Computed values

r2SCAN+U shifted to the HSE06 gap predicts that Bi5MnFe4O15 [P1] has a computed onset above band gap of 0.57 eV, an onset of direct absorption at 10 per μm of 3.63 eV, a direct absorption at 589 nm of 0.00 per μm and an efficiency of an ideal solar cell 0.5 μm thick by direct absorption of 3.4 %.

r2SCAN+U shifted to the HSE06 gap gives Ba2MnTaO6 [I4/mmm] a computed onset above band gap of 0.45 eV, an onset of direct absorption at 10 per μm of 4.51 eV, a direct absorption at 589 nm of 0.00 per μm and an efficiency of an ideal solar cell 0.5 μm thick by direct absorption of 3.9 %.

r2SCAN+U shifted to the HSE06 gap gives ZnCoPuO6 [P-31c] a computed onset above band gap of 0.15 eV, an onset of direct absorption at 10 per μm of 2.69 eV, a direct absorption at 589 nm of 0.00 per μm and an efficiency of an ideal solar cell 0.5 μm thick by direct absorption of 11.7 %.

r2SCAN+rVV10 shifted to the HSE06 gap gives Rb2CeSc2S6 [C2/m] a computed onset above band gap of 0.36 eV, an onset of direct absorption at 10 per μm of 3.02 eV, a direct absorption at 589 nm of 0.00 per μm and an efficiency of an ideal solar cell 0.5 μm thick by direct absorption of 6.7 %.

r2SCAN+rVV10 shifted to the HSE06 gap predicts that RbTlTcBr6 [C2/c] has a computed onset above band gap of 0.02 eV, an onset of direct absorption at 10 per μm of 2.54 eV, a direct absorption at 589 nm of 0.00 per μm and an efficiency of an ideal solar cell 0.5 μm thick by direct absorption of 12.8 %.

r2SCAN+rVV10 shifted to the HSE06 gap gives PmPuBr5 [P21/m] (remark: 4f levels left out) a computed onset above band gap of 0.03 eV, an onset of direct absorption at 10 per μm of 0.64 eV, a direct absorption at 589 nm of 4.8 per μm and an efficiency of an ideal solar cell 0.5 μm thick by direct absorption of 17.1 %.

r2SCAN shifted to the HSE06 gap predicts that chalcopyrite zinc germanium diphosphide has a computed onset above band gap of 0.48 eV, an onset of direct absorption at 10 per μm of 2.79 eV, a direct absorption at 589 nm of 0.00 per μm and an efficiency of an ideal solar cell 0.5 μm thick by direct absorption of 11.7 %.

r2SCAN shifted to the HSE06 gap gives Sr2CeCu2S5 [C2/m] a computed onset above band gap of 0.21 eV, an onset of direct absorption at 10 per μm of 1.72 eV, a direct absorption at 589 nm of 9.8 per μm and an efficiency of an ideal solar cell 0.5 μm thick by direct absorption of 25.9 %.

r2SCAN shifted to the HSE06 gap gives LiCd2InS4 [I-42m] a computed onset above band gap of 0.02 eV, an onset of direct absorption at 10 per μm of 3.67 eV, a direct absorption at 589 nm of 0.00 per μm and an efficiency of an ideal solar cell 0.5 μm thick by direct absorption of 8.1 %.

r2SCAN shifted to the HSE06 gap gives Ba3MgSb2O9 [P-3m1] a computed onset above band gap of 0.49 eV, an onset of direct absorption at 10 per μm of 4.67 eV, a direct absorption at 589 nm of 0.00 per μm and an efficiency of an ideal solar cell 0.5 μm thick by direct absorption of 6.4 %.

r2SCAN+rVV10 shifted to the HSE06 gap gives YIn2AlSe6 [C2/c] a computed onset above band gap of 0.34 eV, an onset of direct absorption at 10 per μm of 2.92 eV, a direct absorption at 589 nm of 0.00 per μm and an efficiency of an ideal solar cell 0.5 μm thick by direct absorption of 13.5 %.

r2SCAN+U+rVV10 shifted to the HSE06 gap predicts that CoMnO4 [C2/m] has a computed onset above band gap of 0.13 eV, an onset of direct absorption at 10 per μm of 3.03 eV, a direct absorption at 589 nm of 0.00 per μm and an efficiency of an ideal solar cell 0.5 μm thick by direct absorption of 10.8 %.

r2SCAN+rVV10 shifted to the HSE06 gap gives CaYCuTe3 [Cmcm] a computed onset above band gap of 0.63 eV, an onset of direct absorption at 10 per μm of 2.77 eV, a direct absorption at 589 nm of 2.3 per μm and an efficiency of an ideal solar cell 0.5 μm thick by direct absorption of 17.4 %.

r2SCAN+rVV10 shifted to the HSE06 gap gives SnGeTe2 [R-3m] a computed onset above band gap of 0.05 eV, an onset of direct absorption at 10 per μm of 0.83 eV, a direct absorption at 589 nm of 160 per μm and an efficiency of an ideal solar cell 0.5 μm thick by direct absorption of 11.2 %.

r2SCAN shifted to the HSE06 gap with spin–orbit coupling gives K2YbMgP2 [P-4m2] a computed onset above band gap of 0.02 eV, an onset of direct absorption at 10 per μm of 1.39 eV, a direct absorption at 589 nm of 20 per μm and an efficiency of an ideal solar cell 0.5 μm thick by direct absorption of 32.1 %.

r2SCAN+U+rVV10 shifted to the HSE06 gap predicts that Fe2HBr6 [P-1] has a computed onset above band gap of 0.10 eV, an onset of direct absorption at 10 per μm of 3.02 eV, a direct absorption at 589 nm of 0.00 per μm and an efficiency of an ideal solar cell 0.5 μm thick by direct absorption of 18.2 %.